## Ge2 Mo1 Ti1 [#187], (0001) biaxial strain, ε∥ = +2.4%, ε⊥ = 0
SevenNet-l3i5 (machine-learned potential) results
energy relative to the unstrained cell: 12.82 meV/atom
mean in-plane stress, positive in tension: 4.878 GPa

## sinoite (Si2N2O), -1% axial strain in the [001] direction
PBEsol+D3 results
energy relative to the unstrained cell: 1.237 meV/atom
uniaxial stress, positive in tension: -2.919 GPa